Calculated properties

InP (F-43m) with 6.25% of the In atoms replaced by Y (1.2×10²¹ cm⁻³), periodic array of neutral dopants, at the undoped r2SCAN+rVV10 lattice, no spin-orbit coupling | r2SCAN (remark: not checked against measurements) | doping-induced valence band edge shift (aligned at the host cores) -0.123 eV | unfolded spectral weight of the valence band maximum 94 % | atom-projected weight of Y at the valence band edge EV 4.1 % | doping-induced conduction band edge shift (aligned at the host cores) 0.138 eV | spectral weight retained by the conduction band edge 91 % | Y share of the CB edge 0.7 %
hydroxylated rutile SnO2(110), with 4.7 terminal OH and 4.7 bridging OH per nm², reaction O-SnMe3* + H2O → O-SnMe2(OH)* + CH4 (co-reactant's ligand exchange; following O-H* + SnMe4 → O-SnMe3* + CH4; the grafted Sn is bonded to one O of the surface), 1.29 nm² cell | RPBE//r²SCAN+rVV10 (remark: not checked against measurements; sensitive to the slab's thickness) | adsorption energy prior to reaction, negative for binding -0.27 eV
gas-phase dissociative electron attachment e⁻ + ScCl2(NEtMe) → ScCl(NEtMe)⁻ (rearranged) + Cl | CCSD(T)//ωB97X-D3(BJ) (remark: not checked against measurements; spin-contaminated) | 0 K thermochemical threshold energy 4.39 eV
ZrSiO₄ in the amorphous state, one N2 molecule, at one cell's lowest site, centred 2.61 Å from the nearest atom of the undisturbed glass, closest contact N to O 2.65 Å, at rest | r²SCAN+rVV10 (remark: a learned potential made the glass) | net molecular charge (Bader) -0.01 e | intramolecular bond distance 1.112 angstrom | maximum displacement d_max of any glass atom 0.21 angstrom | deformation energy of the glass 0.06 eV
the reaction cyclo[C(CHCH)CH(O)CHCHCH]* + O* → cyclo[C(CHC)CH(O)CHCHCH]* + OH* on Rh(100) | harmonic transition-state theory on RPBE//rev-vdW-DF2 | 200 °C forward rate constant per site at unit coverages, log10(k/s⁻¹) 4.7 | 300 °C forward rate constant per site at unit coverages, log10(k/s⁻¹) 6.1 | 400 °C forward rate constant per site at unit coverages, log10(k/s⁻¹) 7.1 | log₁₀(k_−1/s⁻¹), reverse step, per site with θ = 1 for each reacting adsorbate, T = 300 °C 5.0
cubic BeSe (space group F4̄3m), in tension along [111], other stresses relaxed | r2SCAN | lateral strain in the [11̄0] direction at 13.8% elongation -1.3 % | lateral strain in the [11̄0] direction at 15% elongation -1.3 %
HfSiO4 (space group I41/amd), B on Si's site next to B on Si's site, charge -1, spin 1/2, about C1 symmetry, nucleus: B with 4 O at 1.44 to 1.63 Å, part of the defect, 1.63 Å from the atom with the most spin | r²SCAN on HSE06 geometries (remark: this charge is never the stable one; in a test radical the isotropic part was over 25% off the all-electron value) | isotropic ¹¹B hyperfine coupling constant -15.1 MHz | b(¹¹B) (A∥ = a + 2b) 2.10 MHz
INT2 of the aqueous acid hydrolysis of the Ge–O bond in the Ge(OH)₃–OGe(OH)₃ cluster (GeO₂ model) with H₃O⁺, 6 further explicit waters, etchant at 1 mol/L, associative path; at this point: adduct | B3LYP-D4/C-PCM | r(Ge–O_leaving) 1.955 angstrom
V_Si near the polar-face nitrided SiO₂–4H-SiC interface, 3.2 Å into the 4H-SiC from interface 1, the Si face, (0001), of 4H-SiC against nitrided SiO2, at a site bonded to 4 C | HISS (remark: one site in one model; the same calculation in HSE06 missed its lab check) | effective U for charge state -2 0.57 eV | effective U for charge state -3 0.57 eV
gaseous AlMe(dmae), name: (2-dimethylaminoethoxo)(methyl)aluminium | CCSD(T)//ωB97X-D3(BJ) (remark: not checked against measurements) | IE_v 6.01 eV | adiabatic ionisation potential (AIP) 4.90 eV | vertical electron affinity (VEA) 0.09 eV | adiabatic electron affinity Eea 0.40 eV | VDE (anion) 0.78 eV
wet-etch step in which aqueous OH⁻ breaks the Si-O bond of the SiO₂ cluster model Si(OH)₂F-OSiH₃, 6 further explicit waters, etchant at 1 mol/L, associative path | ωB97M-V/SMD//B3LYP-D4 (remark: this method missed its lab check) | electronic energy of adduct INT3 minus the sum of the electronic energies of the isolated reactants -116.2 kJ mol⁻¹ | relative electronic energy of TS4 (Si–O bond breaking, separated reactants set to zero) -65.7 kJ mol⁻¹ | ΔE_elec of the product complex vs. separated reactants -97.9 kJ mol⁻¹
the gas-phase silylation MoCp2Cl2 + SiH4 → Mo(SiH3)Cp2Cl + HCl | ωB97X-D3(BJ) | r_Mo–Si (new bond in product 1) 2.51 angstrom | Mayer bond index for the Mo-Si bond formed in the first product 0.83 | Hirshfeld charge of Mo in the first product 0.39 e | distance between the newly bonded H and Cl atoms in the second product 1.28 angstrom | H-Cl Mayer BO (bond formed, product 2) 0.99